First-principles data

Experimentally, Al2SiO5 (sillimanite, Pnma) has a formation enthalpy of -2586.1 kJ/mol (298 K, assessed for consistency with phase equilibria). Calculations on Al2SiO5 (No. 15) with SevenNet-l3i5 (machine-learned potential) yield an energy of formation of -2.85 eV per atom.